crystal  space group  functional  result
KBeF3  Cmc21  r2SCAN+rVV10  lowest optical phonon frequency ω<sub>opt</sub>(Γ) 50 1/cm; max. Gamma-point phonon frequency (incl. LO/TO splitting) 1030 1/cm
Na<sub>4</sub>HgP<sub>2</sub> (sodium mercury phosphide)  No. 166  r2SCAN+rVV10  lowest optical phonon frequency ω<sub>opt</sub>(Γ) 52 1/cm; max. Gamma-point phonon frequency (incl. LO/TO splitting) 377 1/cm
Li<sub>5</sub>Ir<sub>2</sub>AlSi<sub>2</sub> (lithium iridium aluminum silicide)  No. 166  DFT (PBE)  lowest optical phonon frequency ω<sub>opt</sub>(Γ) 41 1/cm; highest zone-centre vibrational wavenumber excluding the longitudinal-optical (LO) shift 514 1/cm; RMS phonon frequency 309 1/cm
Bi<sub>4</sub>Cd<sub>2</sub>O<sub>7</sub>I<sub>2</sub>  No. 4  r2SCAN+D4  lowest optical phonon frequency ω<sub>opt</sub>(Γ) 14 1/cm; max. Gamma-point phonon frequency (incl. LO/TO splitting) 560 1/cm; smallest principal static dielectric constant 13.61